We ran r2SCAN on the (10-11) surface of MoB3 (R-3m) (ending in 2 B over Mo, 2 B and Mo) and found that its work function is 5.86 eV. When the (10-10) surface of Ba3CaRu2O9 (P63/mmc) (ending in 2 Ba (out of Ba2Ru2) over 2 O, 2 O, 2 Ru (out of Ba2Ru2) and 4 O) is calculated with r2SCAN, the surface energy is 1.16 J/m².